Calculations on the (112̄0) surface of hexagonal Ni₄InSb in P6̄m2 (6.4 Å film) with DFT (PBE) yield a calculated energy band gap of 0.0 eV.
With PBEsol+D3(BJ), we obtain for the (112̄0) surface of rhombohedral HgInAlO₄ in R3m (8.4 Å film) an ionization potential (IP) of 6.1 eV.
With PBE+D3(BJ), we obtain for a 2D sheet of orthorhombic hafnium nitride chloride in Pmmn (2 layers) a hole effective mass mh* harmonically averaged over directions of 0.366 m_e.
Calculations on the (010) surface of monoclinic MgCdZnO₃ in Cm (8.3 Å film) with MACE-MPA-0 (machine-learned potential) yield a surface formation energy of 0.9 J/m2.
With rSCAN, we obtain for monoclinic Al₃GaAs₃Sb in Pm (remark: doubtful: it includes the strain energy of another functional's geometry) a formation enthalpy of -0.5 eV per atom.
With vdW-DF-cx, we obtain for the (110) surface of cubic cobalt mononitride in F4̄3m (9.0 Å film) a vacuum work function of 5.1 eV.
Calculations on a 2D sheet of monoclinic HfSnSe₄ in P2/m (1 layer) with PBE+D3(BJ) yield an energy of cleavage of 0.4 J/m2.
Calculations on the (100) surface of MgHg2Te3 in I-4m2 (9.2 Å film) with PBE+D3 yield an ionization potential (IP) of 5.2 eV.
Calculations on Fe on the Ni site (Fe_Ni) in trigonal NiTeSe in P3m1 (1 in 9) with rev-vdW-DF2 yield an electronic DOS in a window of about ±0.4 eV centered on the Fermi energy of 0.556 states/eV per atom, a near-EF spin polarization of -7.22 % and a maximum site-projected spin moment of 0.567 μB.
Calculations on orthorhombic MnFePdPt₅ in Amm2 with LAK yield an electronic DOS in a window of about ±0.4 eV centered on the Fermi energy of 0.486 states/eV per atom, a near-EF spin polarization of -8.54 % and a maximum site-projected spin moment of 4.073 μB.
With DFT (PBE), we obtain for the (100) surface of monoclinic AgIn in C2/m (7.3 Å film) an average nearest-neighbor distance of 2.960 Å, a geometric slab thickness excluding atomic radii of 5.339 Å and a shortest interatomic distance of 2.893 Å.
With DFT (PBEsol), we obtain for orthorhombic Sc₂InN₃ in Immm a lattice constant a of 3.215 Å, a b lattice parameter of 4.531 Å and a unit cell dimension c of 9.564 Å.
With HSE06+D3(BJ), we obtain for a (100)-oriented slab of gallium(III) oxide (about 12 Å thick) an electron affinity χ of 4.2 eV.
Calculations on the (100) surface of monoclinic AuAl in P2₁/m (6.4 Å film) with PBE+D3(BJ) yield a vacuum work function of 4.4 eV.
Calculations on the (111) surface of L12 PtNi3 in Pm-3m (8.4 Å film) with DFT (LDA) yield a total magnetic moment per atom of 0.6 μ_B/atom.
Calculations on the (100) surface of tetragonal RuCuAl₄ in P4/nmm (4.1 Å film) with r2SCAN+SOC yield a vacuum work function of 4.4 eV.
Calculations on a neutral Zn vacancy (site 2 of 2) in 4H-ZnS in P63mc (32-atom cell) with DFT (PBE) (remark: doubtful: the moment doesn't fit the electron count, so bands are partly filled on this k-mesh) yield a cell spin magnetic moment of 0.650 μB and a maximum site-projected spin moment of 0.078 μB.
Calculations on the (110) surface of gallium antimonide (4.3 Å film) with DFT (PBEsol) yield an average nearest-neighbor distance of 2.606 Å, a geometric slab thickness excluding atomic radii of 2.749 Å and a shortest interatomic distance of 2.606 Å.
With r2SCAN+rVV10, we obtain for the (110) surface of cubic LiMg₂Ag in Fm3̄m (9.4 Å film) (remark: doubtful: it includes the strain energy of another functional's geometry) a surface formation energy of 1.0 J/m2.
Calculations on the (100) surface of monoclinic Pb₃CdTe₄ in C2/m (21.9 Å film) with DFT (r2SCAN) yield an electron affinity χ of 3.4 eV.
With PBE+D3(BJ), we obtain for a neutral F interstitial in In2GaAl3N6 in Cm (36-atom cell, from the pure elements) (remark: doubtful: it includes the strain energy of another functional's geometry) an E_f of 0.0 eV.
Calculations on a neutral Sb interstitial (Sbᵢ) in C1b MnPtSb (24-atom cell, from the pure elements) with PET-OMat-S (machine-learned potential) yield an E_f of 2.0 eV.
With DFT (PBE), we obtain for the (001) surface of monoclinic Al₄GeO₈ in C2/m (7.6 Å film) an average nearest-neighbor distance of 1.797 Å, a geometric slab thickness excluding atomic radii of 6.788 Å and a shortest interatomic distance of 1.730 Å.
With DFT (PBEsol), we obtain for hexagonal Ti₃S₄ in P6₃/m a formation enthalpy of -1.6 eV per atom.